crystal; system; theory; result
gaseous W(OMe)2⁺; quartet, cation of: dimethoxotungsten; ωB97X-D3(BJ); "Hirshfeld charge on the W atom 0.86 e; Hirshfeld charge on each methoxo ligand 0.07 e; Hirshfeld spin population on the W atom 3.01; Hirshfeld spin population on each methoxo ligand -0.01"
gaseous WCpH⁻; doublet, anion of: (cyclopentadienyl)hydridotungsten; ωB97X-D3(BJ); "Hirshfeld charge on the W atom -0.14 e; Hirshfeld charge on the cyclopentadienyl ligand -0.63 e; Hirshfeld charge on the lone H on the central W -0.23 e; Hirshfeld spin population on the W atom 0.83; Hirshfeld spin population on the cyclopentadienyl ligand 0.17; Hirshfeld spin population on the lone H on the central W 0.00"
gaseous W(O)H; name: hydridooxotungsten; ωB97X-D3(BJ); "Hirshfeld charge on the W atom 0.47 e; Hirshfeld charge on the O atom -0.33 e; Hirshfeld charge on the H atom -0.14 e; Hirshfeld spin population on the W atom 2.95; Hirshfeld spin population on the O atom 0.01; Hirshfeld spin population on the H atom 0.05"
gaseous WH2F3⁺; singlet, cation of: trifluorodihydridotungsten; ωB97X-D3(BJ); "Hirshfeld charge on the W atom 1.11 e; Hirshfeld charge on each H atom 0.03 e; Hirshfeld charge on each F atom -0.06 e"
gaseous WF5(NEtMe)⁻; doublet, anion of: (ethylmethylamido)pentafluorotungsten; ωB97X-D3(BJ); "Hirshfeld charge on the W atom 0.66 e; least positive Hirshfeld charge on one F atom -0.34 e; most positive Hirshfeld charge on one F atom -0.27 e; Hirshfeld charge on the ethylmethylamido ligand -0.24 e; Hirshfeld spin population on the W atom 0.79; lowest Hirshfeld spin population on one F atom 0.04"
gaseous WMe⁺; quintet, cation of: methyltungsten; ωB97X-D3(BJ); "Hirshfeld charge on the W atom 0.88 e; Hirshfeld charge on the methyl ligand 0.12 e; Hirshfeld spin population on the W atom 3.90; Hirshfeld spin population on the methyl ligand 0.10"
gaseous W(vinyl)F5; name: pentafluoro(vinyl)tungsten; ωB97X-D3(BJ); "Hirshfeld charge on the W atom 0.93 e; Hirshfeld charge on the vinyl ligand -0.07 e; least positive Hirshfeld charge on one F atom -0.20 e; most positive Hirshfeld charge on one F atom -0.17 e"
gaseous WHF5; name: pentafluorohydridotungsten; ωB97X-D3(BJ); "Hirshfeld charge on the W atom 0.93 e; Hirshfeld charge on the H atom -0.04 e; Hirshfeld charge on each F atom -0.18 e"